DFT results

hydroxylated rutile SnO2(110), with 4.7 terminal OH and 4.7 bridging OH per nm², after adsorbing 1.6 HCl per nm² (periodic surface cell, 1.29 nm² in area) was studied in r2SCAN+rVV10 (remark: from a provisional projection; sensitive to the slab's thickness), where its mean Cl-Sn ICOHP (added Cl bonded to 1 Sn) equals -4.42 eV and its mean Cl-Sn bond order ICOBI (added Cl bonded to 1 Sn) equals 0.58.